Computed values

Formula & Case & Method & Wiberg index of the scissile Si–Ge bond to the leaving group & Partial charge on the central Si from IAO population analysis [e] & Leaving Ge atom charge (IAO) [e] \\
\hline
second intermediate in the aqueous oxidation of the Si-Ge bond of SiH2(OH)-Ge(SiH3)3 (a cluster model of SiGe) by H2O2 & 3 further explicit waters, etchant at 1 mol/L, multistep oxidation; at this point: adduct & ωB97M-V/SMD//B3LYP-D4 & 0.93 & 0.87 & -0.32 \\